compound & space group & case & functional & remark & result & experiment \\
\hline
tetragonal AlCoSc2 & No. 123 & - & HSE06 hybrid DFT & - & computed band gap 0.0 eV & - \\
ZnAl4As4Te & R3m & - & HSE06 hybrid DFT & - & bulk modulus B 69 GPa & - \\
rhombohedral As4In7P2Sb & No. 160 & under 6 GPa pressure & r2SCAN meta-GGA & - & average volume per atom 26 Å³ per atom & - \\
Al6In2N & Fm-3m & - & HSE06 hybrid DFT & doubtful: it includes the strain energy of another functional's geometry & formation energy per atom 0.1 eV atom⁻¹ & - \\
monoclinic FeSi2Ti2 & No. 12 & (001) in-plane biaxial strain of -1% & r2SCAN meta-GGA & - & average volume per atom 14 Å³ per atom & - \\
orthorhombic BZr & No. 62 & - & HSE06 hybrid DFT & - & average volume per atom 13 Å³ per atom & - \\
orthorhombic CrO4V & No. 65 & - & r2SCAN meta-GGA & doubtful & density of electronic states g(E) within roughly 0.2 eV on either side of the Fermi level 0.311 states/eV per atom; spin polarisation in the vicinity of the Fermi level 99.99 %; largest on-site spin moment 2.551 μ_B & CrO4V (Cmcm): ordered moment 2.1 μB (for Cr, 4.2 K) \\
triclinic Cd2MgO5Zn2 & No. 1 & (001) in-plane biaxial strain of -1% & DFT (PBEsol) & doubtful: it relaxed to a cell whose proportions differ from the given one's by over 8% & electron effective mass 0.11 m_0 & - \\